According to LDA, the neutral Ti vacancy in TiRhCuAl (space group F-43m) (32-atom cell) has a density of states within about 0.4 eV of the Fermi energy of 0.734 states/eV per atom.
According to HSE06, the (010) Ni3Cu7 surface (space group C2/m) (3.5 Å film) has a calculated electronic band gap of 0.00 eV.
According to r2SCAN+D3(BJ), the (10-10) surface of Ba2NF (space group R-3m) (3.4 Å film) has a surface energy per unit area of 0.71 J/m².
According to MS-B86bl, Ra-site La in NaCl-type RaO (1 in 16) (remark: doubtful: the moment doesn't fit the electron count, so bands are partly filled on this k-mesh) has a calculated maximum gap around the Fermi energy of 2.022 eV and a calculated E_LUMO − E_HOMO of 0.000 eV.
According to B3PW91, Al2S3 (space group I41md) has a calculated maximum gap around the Fermi energy of 4.706 eV and a calculated E_LUMO − E_HOMO of 4.706 eV. Measurements on Al2S3 (α, P61) find a band gap of 4.1 eV (300 K).
At the SG4 level, a neutral Te vacancy in Pb2CdSe2Te (space group Immm) (30-atom cell, from the pure elements) (remark: doubtful: it includes the strain energy of another functional's geometry) shows a defect formation enthalpy ΔHf of 1.99 eV.
According to r2SCAN+SOC, the (10-10) ZrNiAuAl surface (space group P-3m1) (7.4 Å film) (remark: doubtful: it includes the strain energy of another functional's geometry) has a surface energy per unit area of 2.16 J/m².
According to HSE06, Cd5ZnSe5Te (space group Pmm2) has a calculated maximum gap around the Fermi energy of 1.308 eV and a calculated E_LUMO − E_HOMO of 1.308 eV.
According to HSE06, the (010) K2SrCd2O4 surface (space group C2/m) (5.6 Å film) has a valence band maximum below the vacuum level of 4.62 eV.
According to r2SCAN, the neutral Ag self-interstitial in AgInS2 (space group R3m) (28-atom cell) has a maximum host-atom displacement of 1.846 Å.
At the PBEsol level, Mg2CdHgZn2Te6 (space group C2) shows an electron effective mass m* of 0.09 m0.
At the SevenNet-l3i5 (machine-learned potential) level, Ta12RhAuSb2 (space group Pmm2) shows an atomic volume of 18.2 Å3/atom.